* MgCd2ZnTe4 (magnesium cadmium zinc telluride) in Cm: optB88-vdW electron band mass 0.09 m_e
* KLiTa2O6 (potassium lithium tantalum oxide) in R3, -2.4% isotropic strain within the (0001) plane: rev-vdW-DF2 electron band mass 1.13 m_e
* cubic lead(II) zirconate in Pm-3m: TPSS electron band mass 0.27 m_e
* Li2TaNbO6 in R3: PBE (remark: doubtful) electron band mass 1.26 m_e
* Mg3Cd2O5 in I4/mmm, +1.2% biaxial strain in the (100) plane: LAK electron band mass 0.27 m_e
* Ge2AlTaO6 in P4/mmm: PBEsol electron band mass 0.24 m_e
* NaFeHf2O6 in I-42m: PBEsol (remark: not the ground state; doubtful: the gap is so narrow that the bands may be inverted) electron band mass 1.27 m_e
* Al5C3N in P63/mmc: PBE+D3 electron band mass 0.34 m_e
* rutile germanium(IV) oxide, (001) plane strained biaxially by +1%, remaining dimensions unchanged: PBE+D3(BJ)-ATM electron band mass 0.21 m_e
* Sr2SnZrO6 (strontium tin zirconium oxide) in P4/mmm: PBE+U electron band mass 0.32 m_e
* GeScSb3S7 in P3m1: rVV10 electron band mass 0.26 m_e
* Ga3P2N in Cc, +3% uniaxial deformation along [100]: GLLB-SC electron band mass 0.14 m_e